When TeS (P3221) is calculated with r²SCAN+rVV10, the shear modulus is 11 GPa and the Young's modulus is 28 GPa.
We ran the study of doping limits (r²SCAN, against HSE06's band edges) on Sr4Zr3Ti3O16 (C2) and found that its n-type doping limit below the conduction-band bottom is -0.49 eV.
We ran r²SCAN+rVV10 on Mg2Sr6Sb2Te5 (#164) and found that its energy of formation is -1.7 eV per atom.
We ran r²SCAN+U+rVV10 on CoNi2AgO6 (#12) and found that its bulk modulus is 110 GPa.
When SrZnPbAs2 (R-3m) is calculated with rev-vdW-DF2, the energy of formation is -0.6 eV per atom.
When Al3Au7Ag2O6 (#12) is calculated with r2SCAN, the shear modulus is 46 GPa and the Young's modulus is 127 GPa.
When CdSnBi2 (I-42d) is calculated with r²SCAN+rVV10, the bulk modulus is 36 GPa.
We ran r²SCAN+rVV10 on MgLi2Se2 (#137) and found that its bulk modulus is 41 GPa.
We ran r2SCAN on MoPt2 (P2/m) and found that its bulk modulus is 281 GPa.
We ran r2SCAN on ZrZn2O4 (#148) and found that its net moment is 0.0 μB per atom.
We ran r2SCAN on BaBiO5N (#8) and found that its net moment is 0.0 μB per atom.
We ran r2SCAN on W3HfScC5 (#51) and found that its bulk modulus is 314 GPa.